First-principles data

crystal & case & method & remark & quadrupole coupling C_Q of ⁷¹Ga [MHz] & field-gradient asymmetry η \\
\hline
amorphous InGaZnO$_{4}$ cooled from the melt at 270 K/ps & Ga atom (bonded to 4 O; 3.56 Å from the defect) at interstitial H (charge +1; as a hydroxyl; nearest metals Ga at 2.3 Å, Zn at 2.5 Å, Zn at 2.6 Å, Ga at 2.6 Å and Zn at 2.8 Å) & r2SCAN & such values missed their lab check; a learned potential made the glass; includes a lasting rearrangement of the glass & 19.4 & 0.58 \\